Calculated properties

Q: What does PBEsol at r2SCAN's lattice give for Si on Sb's site next to interstitial H in zinc-blende GaSb (space group F-43m) (charge 0, C3v symmetry)?
A: The H-Si bond distance at the defect in the 64-site cell with one k-point is 1.580 angstrom.